Calculated properties

Formula, Symmetry, Case, Method, Result
ordered Mo0.5W0.5S1.75Te0.25, No. 156, -, r2SCAN+D3(BJ), density 6.733 g/cm³; mean distance to the nearest neighbour 2.432 Å; lattice constant a 3.209 Å; lattice constant c 25.20 Å; mean distance from the Mo site to its first shell of neighbours 2.404 Å
HfPtSe4, No. 1, "ordered, space group Cm, 33% unlike pairs", rev-vdW-DF2, density 7.928 g/cm³; mean distance to the nearest neighbour 2.583 Å
Pt10PbSi, No. 47, -, r²SCAN, density 19.30 g/cm³; mean distance to the nearest neighbour 2.741 Å; lattice constant a 3.977 Å; lattice constant b 4.017 Å; lattice constant c 11.78 Å; mean distance from the Si site to its 12 nearest neighbours 2.725 Å
TiRuNiSi3, No. 6, -, GGA-PBEsol, density 6.257 g/cm³; mean distance to the nearest neighbour 2.372 Å; lattice constant a 4.878 Å; lattice constant b 3.718 Å; lattice constant c 8.680 Å; β of the conventional cell 100.2 °